Computed values

B3LYP-D4/C-PCM with 12 explicit outer waters gives aqueous [Hf(C6H5O7)(OH)2(H2O)2]⁻ (capped octahedral, singlet, ligand bound by 1 alcohol O and 2 carboxyl O, protonated at carboxyl O; ligand, in any protonation state: citrate) a mean bond length from Hf to the ligand's alcohol O of 2.089 Å, a ⟨r(Hf–O_carboxyl)⟩ of 2.219 Å, a mean Hf–O(hydroxo) distance of 2.086 Å, an average hafnium–water bond length of 2.256 Å, a number of H-bonds donated by the solute to the outer waters of 4 and a hydrogen-bond number NHB (donor: outer waters, acceptor: solute) of 9.